At the HSE06 level, Pd substituting for Ni in WCo2Ni (P4/mmm) (1 in 8) (remark: doubtful: the average over energy may be far from the value at the Fermi level itself, and can even change the other way) shows a density of states within about 0.4 eV of the Fermi level of 0.440 states/eV per atom.
According to PBEsol, an iron substitutional on cobalt (Fe_{Co}) in L12 Co₃Ti (on 1 of 24 sublattice sites) has a substitution energy of 0.24 eV.
At the PET-OMat-S (machine-learned potential) level, a germanium substitutional on bismuth (Ge_{Bi}) in BiGaSr₄ (C2/c, monoclinic) (on 1 of 4 sublattice sites) shows a substitution energy of 0.81 eV.
According to vdW-DF2, Rb₂GeClI₂Br (Immm, orthorhombic) has an elastic Debye temperature of 135.0 K.
At the HSEsol+SOC level, AgAu₂Y₃CdMg₂ (Amm2, orthorhombic) shows a computed band gap of 0.00 eV.
At the HSE12s level, Pt₂YBaP₂ (P3̄m1, trigonal) shows a density of states within about 0.2 eV of the Fermi level of 0.168 states/eV per atom.
At the HSE06 level, a neutral H interstitial in Ba2CuO4 (I4/mmm) (35-atom cell) (remark: doubtful: the average over energy may be far from the value at the Fermi level itself, and can even change the other way) shows a density of states within about 0.4 eV of the Fermi level of 0.115 states/eV per atom.
At the PET-OMAD-S (machine-learned potential) level, a (0 0 1)-oriented surface of Sn₂PdMg₂ (I4₁/amd, tetragonal) (t_film = 14.7 Å) shows a surface energy of 0.70 J/m².